Pt(MeCp)Me3 adsorbed on hydroxylated anatase TiO2(001), with 4.7 terminal OH per nm², molecular adsorbate, areal density 0.78 nm⁻² by HSE06-D3//r2SCAN+rVV10 (remark: not checked against measurements; the real surface's reconstruction is left out) -> adsorption energy (negative if bound) -0.92 eV
H2S adsorbed on bare Au(111), coverage 0.86 per nm², intact by RPBE (remark: the same calculation in r2SCAN+rVV10 missed its lab check; the real surface's reconstruction is left out) -> adsorption energy (negative if bound) -0.02 eV
MoOCl4 on a-SiO2 with 4.1 F per nm², molecular adsorbate, areal density 0.69 nm⁻² by RPBE-D3//r2SCAN+rVV10 (remark: not checked against measurements; one small patch, and a learned potential made the glass; the surface is metastable, as it has a lower form; at best metastable, as a reacted form is lower in r2SCAN+rVV10) -> adsorption energy (negative if bound) -0.63 eV
trimethylindium adsorbed on clean InP(110), molecular adsorbate, areal density 0.68 nm⁻² by rev-vdW-DF2//r2SCAN+rVV10 (remark: the same calculation in r2SCAN+rVV10 missed its lab check; partly dissociated, with a bond stretched by over 18%; at best metastable, as a reacted form is lower in r2SCAN+rVV10) -> adsorption energy (negative if bound) -1.21 eV
SiH2(NEt2)2 adsorbed on bare monoclinic ZrO2(-111), molecular adsorbate, areal density 0.75 nm⁻² by r2SCAN+rVV10 (remark: not checked against measurements) -> adsorption energy (negative if bound) -2.03 eV
F adatom on Si-terminated C54-TiSi2(111) with 8.8 preadsorbed Si atoms per nm², slab cell with a surface area of 1.36 nm² by RPBE//rev-vdW-DF2 (remark: the same calculation in rev-vdW-DF2 missed its lab check on clean surfaces) -> adsorption energy (negative if bound) -4.64 eV, change in adsorption energy from the clean surface (positive if weaker) 0.03 eV
adsorbed NHNH on Mo(111) by optB88-vdW//rev-vdW-DF2 (remark: the same calculation in rev-vdW-DF2 missed its lab check) -> adsorption energy (negative if bound) -2.99 eV, formation energy (against NH3(g) and H2(g)) 0.18 eV
AsH3 adsorbed on Ir(111), with a quarter layer of O in fcc hollows (2×2), coverage 0.98 per nm², intact by vdW-DF2 (remark: not checked against measurements) -> adsorption energy (negative if bound) -0.99 eV